Formula  Space group  System  Method  Remark  Result
La2AlSi  No. 26  neutral aluminum on the lanthanum site (7-fold site), 32-atom cell  LDA  -  DOS within ~0.4 eV of E_F 0.829 states/eV per atom
Ca2AlO4  I4/mmm  neutral Ca interstitial, 35-atom cell  LDA  -  DOS within ~0.4 eV of E_F 0.605 states/eV per atom
FeSi2  P4/mmm  -  BEEF-vdW  -  DOS within ~0.4 eV of E_F 0.429 states/eV per atom
B2 IrAl  No. 221  titanium on the aluminum site, 1 in 16  vdW-DF-cx  doubtful: the average over energy may be far from the value at the Fermi level itself, and can even change the other way  DOS within ~0.4 eV of E_F 0.473 states/eV per atom
Pd  Fm-3m  Pt substituting for Pd, 1 in 27  WC  -  DOS within ~0.4 eV of E_F 1.786 states/eV per atom
Sc2Hf2Zr  No. 166  neutral zirconium on the scandium site, 35-atom cell  PBEsol  -  DOS within ~0.4 eV of E_F 1.446 states/eV per atom
LaSc5Rh4  No. 123  -  PBEsol  -  DOS within ~0.4 eV of E_F 0.667 states/eV per atom
L12 TiIr3  No. 221  palladium on the iridium site, 1 in 24  vdW-DF  -  DOS within ~0.4 eV of E_F 0.729 states/eV per atom
Sr3Ag2Zn2P4  No. 164  -  PBEsol  -  DOS within ~0.4 eV of E_F 0.128 states/eV per atom
Sn2Si5C4Ge3  No. 1  neutral missing carbon atom (site 4 of 4), 28-atom cell  PBEsol  -  DOS within ~0.4 eV of E_F 0.236 states/eV per atom
Nb4VRu  No. 123  copper on the ruthenium site, 1 in 4  PBEsol  -  DOS within ~0.4 eV of E_F 1.014 states/eV per atom
fcc iridium  -  substitutional tantalum, 1 in 27  r2SCAN  -  DOS within ~0.4 eV of E_F 0.822 states/eV per atom
CaLaAgSi3  No. 69  zinc on the silicon site (site 1 of 2), 1 in 12  LDA  -  DOS within ~0.4 eV of E_F 0.357 states/eV per atom
Rh2Co5  No. 166  -  r2SCAN  -  DOS within ~0.4 eV of E_F 0.933 states/eV per atom; spin polarization near the Fermi level -64.61 %; largest on-site spin moment 2.062 μB
Au6ZnCu  No. 123  -  PBEsol+D3  -  DOS within ~0.4 eV of E_F 0.297 states/eV per atom
La6ZrO12  R-3  neutral O vacancy (next to 1 Zr), 38-atom cell  r2SCAN+rVV10  -  DOS within ~0.4 eV of E_F 0.862 states/eV per atom